{"compound": "PbLa2BaO6", "space_group": "R-3", "method": "DFT-HSE06", "mass per unit volume [g/cm3]": 6.702, "mean NN distance [Å]": 2.269, "cell length a [Å]": 6.339, "c [Å]": 15.34, "avg. NN distance at the Ba site (6 neighbors) [Å]": 2.654}
{"compound": "W2TiO6", "space_group": "P-6m2", "method": "rVV10", "average volume per atom [Å^3/atom]": 11.9}
{"compound": "BiBa2Br", "space_group": "R-3m", "method": "DFT-r2SCAN", "calculated lowest direct band-gap energy E_dir [eV]": 1.221}
{"compound": "Ca2UP2O10", "space_group": "C2/m", "method": "TASK", "calculated lowest direct band-gap energy E_dir [eV]": 2.621}
{"compound": "Al5Cu2Ni2Co", "space_group": "P4mm", "method": "MS1", "average volume per atom [Å^3/atom]": 12.1}
{"compound": "HfTi3C2N2", "space_group": "Pmmm", "system": "-0.5% biaxial strain in the (001) plane", "method": "MS2", "density of states N(E) averaged over approximately EF ± 0.2 eV [states/eV per atom]": 0.265}
{"compound": "CrCu2SiSe4", "space_group": "Pmn2_1", "system": "+3.6% biaxial strain parallel to (100)", "method": "PET-OMat-S (machine-learned potential)", "strain energy [meV per atom]": 14.79, "average in-plane stress (σxx + σyy)/2 (tensile > 0) [GPa]": 2.962}
{"compound": "NbTaAs2", "space_group": "Imm2", "method": "DFT-HSE06", "enthalpy of formation [eV atom⁻¹]": -0.81}
{"compound": "Pt3AuPd2Cu6", "space_group": "I4mm", "system": "-1.5% biaxial strain in the (100) plane", "method": "DFT-r2SCAN", "c [Å]": 20.42, "mass per unit volume [g/cm3]": 14.19, "mean NN distance [Å]": 2.582, "distance from copper to the closest atom in its first coordination shell [Å]": 2.568, "d_max from Cu to its first coordination shell [Å]": 2.809, "out-of-plane strain ε⊥ for the (100) orientation [%]": 1.772}
{"compound": "Ga2HgZnBa", "space_group": "Imm2", "method": "DFT-r2SCAN", "enthalpy of formation [eV atom⁻¹]": -0.40}
{"compound": "BaAt2", "space_group": "P-3m1", "method": "PET-MAD-S 1.6+D3(BJ) (machine-learned potential)", "incompressibility [GPa]": 9}
{"compound": "AlGa4InN6", "space_group": "P3", "method": "DFT-HSE06", "power reflection coefficient at 589 nm [%]": 15.40, "index of refraction at 589 nm": 2.292, "extinction coefficient κ (λ = 589 nm)": 0.000, "index of refraction at 193 nm": 2.765, "extinction coefficient κ (λ = 193 nm)": 0.785}
{"compound": "Sr2CN2F2", "space_group": "P-3m1", "method": "DFT-HSE06", "calculated bandgap [eV]": 4.98}
{"compound": "CoPt2Pd", "space_group": "P4/mmm", "system": "spins 90° spiral", "method": "DFT (LDA)", "highest spin moment of any atom [μB]": 1.564}
{"compound": "Cs2GeF6", "space_group": "Fm-3m", "method": "DFT-r2SCAN", "calculated bandgap [eV]": 7.29}
{"compound": "TlGdS2", "space_group": "R-3m", "method": "PBEsol+SOC", "net magnetic moment μ [μB/atom]": 1.74}